Calculated properties

When FeNiB2(100) surface (#31) (9.2 Å thick film) is calculated with r2SCAN (remark: doubtful), the electronic DOS in a window of about ±0.2 eV centered on the Fermi energy is 0.398 states/eV per atom.

We ran SevenNet-0 (machine-learned potential) on L10 NiFe(101) surface (4.1 Å thick film) and found that its surface energy is 1.74 J/m².

When a nanosheet of GeBi2Se2Te2 (#160) (1 layer thick) is calculated with r2SCAN+rVV10 (remark: doubtful: it includes the strain energy of another functional's geometry), the formation energy is -0.24 eV/atom.

When a sheet of r-BN (R3m) (1 layer) is calculated with vdW-DF-C09, the conduction band minimum below the vacuum level is 1.49 eV. In the lab, BN (cubic, F-43m) shows an electron affinity of -0.3 eV.